Simulation summary

We ran r²SCAN+rVV10 on atomic chlorine on hydrogen-terminated silicon (100) (2×1) with one hydrogen per dimer atom (adsorbate density 0.85 nm^-2) (remark: a bond of the surface opens) and found that its change in vacuum level on adsorption is 0.16 eV and its absolute net spin population of the adsorbate from Hirshfeld analysis is 0.06 μ_B.